DFT results

When Pb substituting for Au in CaAuBi [Cmc21] (1 in 8) is calculated with optPBE-vdW (remark: doubtful: it includes the strain energy of another functional's geometry), the substitution energy is 1.8 eV.

We ran PBEsol on a (110)-cut slab of CdO (about 11 Å thick) and found that its length of lattice vector a is 4.695 Å, its b is 10.76 Å, its mean nearest-neighbour distance is 2.197 Å and its z$_{max}$ − z$_{min}$ of the atomic positions is 8.602 Å.

When B$_{5}$PAs$_{2}$Sb$_{2}$(0 1 0) [#44] (3.5 Å film) is calculated with PBEsol (remark: doubtful), the work function Φ is 4.3 eV.

When SrMg$_{2}$Y(1 1 0) [#123] (11.1 Å film) is calculated with r2SCAN+SOC, the specific surface energy is 0.7 J m⁻².